Computed values

r2SCAN meta-GGA gives orthorhombic cesium plutonium fluoride CsPu₃F₉ (Amm2, #38) a calculated least direct gap of 0.63 eV and a calculated band gap with spin-orbit coupling of 0.66 eV.

r2SCAN+U predicts that monoclinic CeTiO₃Br (C2/m, #12) has a calculated least direct gap of 1.00 eV.

HSE06 hybrid DFT gives sulvanite Cu3NbS4 (P-43m) a calculated least direct gap of 3.11 eV and a calculated band gap with spin-orbit coupling of 2.59 eV.

HSE06 hybrid DFT predicts that SrHo2CuO5 (Pnma) (remark: 4f levels left out) has a calculated least direct gap of 3.85 eV.